Computed values

Task: estimate the r2SCAN+rVV10 result for C22H10Cl2F2O4 [P21/c].
Answer: shortest C–H bond length 1.08 Å, shortest C–O bond length 1.20 Å, shortest C–F bond length 1.34 Å, smallest carbon–carbon separation d_min 1.38 Å and shortest C–Cl bond length 1.84 Å

Q: What does r2SCAN+rVV10 give for Rb3Y3HfSe8 [R-3m]?
A: The shortest Hf–Se bond length is 2.71 Å, the shortest Y–Se bond length is 2.85 Å and the shortest Rb–Se bond length is 3.39 Å.

Q: What does r2SCAN+U give for UMoO5 [No. 54]?
A: The shortest Mo–O bond length is 1.69 Å and the shortest U–O bond length is 2.07 Å.

Q: What does r2SCAN+rVV10 give for CeMo2O8 (cerium(IV) molybdate) [No. 164]?
A: The shortest Mo–O bond length is 1.70 Å and the shortest Ce–O bond length is 2.24 Å.

Task: estimate the r2SCAN+rVV10 result for C14H20CoN8O8 [No. 2].
Answer: shortest O–H bond length 0.97 Å, shortest C–H bond length 1.08 Å, smallest nitrogen–nitrogen separation d_min 1.17 Å, shortest C–O bond length 1.25 Å, shortest C–N bond length 1.34 Å and smallest carbon–carbon separation d_min 1.37 Å

Task: estimate the r2SCAN meta-GGA result for LiAcOBr2 [No. 129].
Answer: shortest Ac–O bond length 2.47 Å and shortest Li–Br bond length 2.53 Å

Q: What does r2SCAN meta-GGA give for V2CrNiIr2Al2 [No. 115]?
A: The shortest V–Cr bond length is 2.53 Å, the shortest V–Ir bond length is 2.53 Å, the shortest Ir–Al bond length is 2.54 Å and the shortest Ni–Al bond length is 2.54 Å.

Q: What does r2SCAN+rVV10 give for SrCa3Ni [Pmn21]?
A: The shortest Ca–Ni bond length is 2.71 Å and the shortest Sr–Ni bond length is 2.89 Å.